compound	space group	system	experiment	method	calculated electronic band gap [eV]
AgAlO8Pt3	No. 160	biaxial ε∥ = +2%, (0001) plane	-	GGA-PBE	1.07
berndtite (stannic sulfide)	No. 164	-	band gap = 2.2 eV (CdI2 type, berndtite)	GW (G0W0@PBE)	1.98
GeN8Si5	No. 6	biaxial ε∥ = +1.6%, (001) plane	-	HSE06@PBE	5.30
BiSbSeTe2	P21/m	-	-	GGA-PBEsol	0.00
O6PbSn2Sr	No. 121	-	-	GGA-PBEsol	1.53
Al3P2As	P3m1	on the lattice of Ga3P2As	-	GW (G0W0@PBE)	1.96
CsGaTe2	No. 15	-	-	PBE+D3(BJ)	1.44
CGe2SnV2	No. 119	-	-	GGA-PBE	0.00